* SrCdF4 [I41/a]: PET-MAD-S 1.6+D3(BJ) (machine-learned potential) (remark: doubtful) lowest q = 0 optical phonon frequency ν<sub>opt</sub> (minus sign if imaginary) 35.95 1/cm
* AgBiOTe [Cmme, #67], at p = 1.5 GPa: PBEsol lowest q = 0 optical phonon frequency ν<sub>opt</sub> (minus sign if imaginary) -36.57 1/cm
* Ga<sub>2</sub>PSb [Cm, #8]: PET-OMAD-S (machine-learned potential) lowest q = 0 optical phonon frequency ν<sub>opt</sub> (minus sign if imaginary) 45.94 1/cm
* Y2ScAg3 [P4/mmm]: PET-OMAD-S (machine-learned potential) lowest q = 0 optical phonon frequency ν<sub>opt</sub> (minus sign if imaginary) 67.30 1/cm
* K4ZnSb2 [R-3m], +1% biaxial strain in the (10-10) plane: HSE06 lowest q = 0 optical phonon frequency ν<sub>opt</sub> (minus sign if imaginary) 26.41 1/cm
* Pt<sub>2</sub>SSe [Fmmm, #69], uniaxial strain ∥ [100]: -2.25%: rev-vdW-DF2 lowest q = 0 optical phonon frequency ν<sub>opt</sub> (minus sign if imaginary) 59.64 1/cm
* NiTi<sub>2</sub>W [P4/mmm, #123]: PET-OMat-S (machine-learned potential) lowest q = 0 optical phonon frequency ν<sub>opt</sub> (minus sign if imaginary) 141.5 1/cm
* Cs<sub>2</sub>F<sub>5</sub>Zn [P4/mmm, #123], (001)-plane biaxial strain: +2%, cell clamped out of plane: HSE06 lowest q = 0 optical phonon frequency ν<sub>opt</sub> (minus sign if imaginary) 46.04 1/cm
* ilmenite cadmium metastannate: r²SCAN lowest q = 0 optical phonon frequency ν<sub>opt</sub> (minus sign if imaginary) 108.7 1/cm, κ<sub>l</sub>,avg (300 K) 8.410 W/mK, lattice thermal conductivity κ<sub>⊥</sub> (normal to c) at 300 K 9.359 W/mK, lattice thermal conductivity in the c direction at 300 K 6.513 W/mK, orientation-averaged phonon thermal conductivity at 300 K for isotopically pure material 8.537 W/mK
* Lu<sub>3</sub>NbO<sub>7</sub> [Cmcm, #63]: PBEsol lowest q = 0 optical phonon frequency ν<sub>opt</sub> (minus sign if imaginary) -94.29 1/cm, average high-frequency dielectric constant 5.173, n<sub>∞</sub> (orientational average) 2.275
* CdSb<sub>2</sub> [I4<sub>1</sub>22, #98], -1.5% (110) biaxial strain: r²SCAN lowest q = 0 optical phonon frequency ν<sub>opt</sub> (minus sign if imaginary) 36.36 1/cm
* Cu<sub>2</sub>MgSeSnTe<sub>3</sub> [Cm, #8]: PET-OMat-S (machine-learned potential) lowest q = 0 optical phonon frequency ν<sub>opt</sub> (minus sign if imaginary) 46.09 1/cm
* Ge<sub>5</sub>Si<sub>3</sub> [R3m, #160]: MACE-MPA-0 (machine-learned potential) lowest q = 0 optical phonon frequency ν<sub>opt</sub> (minus sign if imaginary) 61.32 1/cm
* AlInK<sub>2</sub>O<sub>4</sub> [P2/m, #10]: SevenNet-0 (machine-learned potential) lowest q = 0 optical phonon frequency ν<sub>opt</sub> (minus sign if imaginary) 100.2 1/cm
* AlCu<sub>6</sub>In [P-6m2, #187]: PBEsol lowest q = 0 optical phonon frequency ν<sub>opt</sub> (minus sign if imaginary) 96.32 1/cm, ab-plane electron-phonon resistivity at 300 K 5.579 μΩ cm, phonon contribution to the c-axis resistivity at 300 K 3.927 μΩ cm, λ 0.277, electronic MFP λ<sub>e</sub> (T = 300 K) 17.43 nm
* DyRu2P2 [I4/mmm]: SevenNet-0 (machine-learned potential) lowest q = 0 optical phonon frequency ν<sub>opt</sub> (minus sign if imaginary) 28.10 1/cm
* AlGaHf [P4/nmm, #129]: PBEsol lowest q = 0 optical phonon frequency ν<sub>opt</sub> (minus sign if imaginary) 70.13 1/cm, ab-plane electron-phonon resistivity at 300 K 24.62 μΩ cm, phonon contribution to the c-axis resistivity at 300 K 19.53 μΩ cm, λ 0.331, electronic MFP λ<sub>e</sub> (T = 300 K) 8.361 nm
* Be<sub>3</sub>Cd<sub>2</sub>S<sub>3</sub>Se<sub>2</sub> [R3m, #160]: Hartree-Fock lowest q = 0 optical phonon frequency ν<sub>opt</sub> (minus sign if imaginary) 36.10 1/cm
* Pd<sub>2</sub>Ta [Immm, #71], (001)-plane biaxial strain: +3.6%, cell clamped out of plane: optPBE-vdW lowest q = 0 optical phonon frequency ν<sub>opt</sub> (minus sign if imaginary) 90.62 1/cm
* P<sub>4</sub>TaV<sub>2</sub>W [Fmm2, #42]: PET-OMat-S (machine-learned potential) lowest q = 0 optical phonon frequency ν<sub>opt</sub> (minus sign if imaginary) 134.3 1/cm
* NiB4 [R-3m], +2% biaxial strain in the (0001) plane: MACE-MPA-0 (machine-learned potential) lowest q = 0 optical phonon frequency ν<sub>opt</sub> (minus sign if imaginary) 195.9 1/cm
* F<sub>3</sub>NO<sub>4</sub>Sn<sub>3</sub> [R3, #146], at p = 2.5 GPa: r²SCAN lowest q = 0 optical phonon frequency ν<sub>opt</sub> (minus sign if imaginary) 50.89 1/cm
* TaAl2 [P6222], at 10 GPa: r²SCAN lowest q = 0 optical phonon frequency ν<sub>opt</sub> (minus sign if imaginary) -78.18 1/cm
* CN<sub>4</sub>Ti<sub>2</sub> [P-3m1, #164]: PET-OMAD-S (machine-learned potential) lowest q = 0 optical phonon frequency ν<sub>opt</sub> (minus sign if imaginary) 150.2 1/cm